Computed values

Mn5CoGa2 (Amm2) was studied in r²SCAN, where its maximum magnetic moment on an individual atom equals 3.80 μ_B, its magnetization equals 1.25 T, its Fermi-level spin polarization magnitude equals 11 % and its energy of the lowest non-ferromagnetic order relative to the ferromagnetic state equals -48 meV per magnetic atom.